Simulation summary

| crystal | case | theory | remark | thermochemical threshold energy at 0 K [eV] |
|---|---|---|---|---|
| dissociative electron capture by gaseous Ge2H6 to give GeH2(GeH3)⁻ and atomic hydrogen | - | B2GP-PLYP-D3(BJ)//ωB97X-D3(BJ) | not checked against measurements | 1.43 |
| the gas-phase dissociative ionization e⁻ + AlCpMe2 → AlMe2⁺ + Cp + 2 e⁻ | - | CCSD(T)//ωB97X-D3(BJ) | not checked against measurements | 9.59 |
| electron-induced cleavage of a free HC3N molecule into neutral C2H, the CN⁺ fragment ion and 2 outgoing electrons | parent molecule: cyanoacetylene | PBE0-D3(BJ)//ωB97X-D3(BJ) | - | 20.73 |
| gas-phase dissociative ionization e⁻ + nOctSH → CH3CH2CH2CH2CH2CH2CH2⁺ (rearranged) + CH2SH + 2 e⁻ | parent molecule: 1-octanethiol | CCSD(T)//ωB97X-D3(BJ) | not checked against measurements | 10.42 |
| dissociative electron attachment to gas-phase InHF2 yielding H⁻ and InF2 | - | CCSD(T)//ωB97X-D3(BJ) | not checked against measurements | 2.23 |
| electron-induced cleavage of a free Co(SiCl3)(CO) molecule into neutral Co(CO), the SiCl3⁺ fragment ion and 2 outgoing electrons | - | r2SCAN-D4//ωB97X-D3(BJ) | not checked against measurements | 10.72 |
| gas-phase dissociative electron attachment e⁻ + Si(NHSiMe3) → Si + NHSiMe3⁻ | - | B2GP-PLYP-D3(BJ)//ωB97X-D3(BJ) | not checked against measurements | 2.84 |
| gas-phase dissociative ionization e⁻ + MoCp(OH) → Mo(OH)⁺ + Cp + 2 e⁻ | - | ωB97M-V//ωB97X-D3(BJ) | not checked against measurements | 11.49 |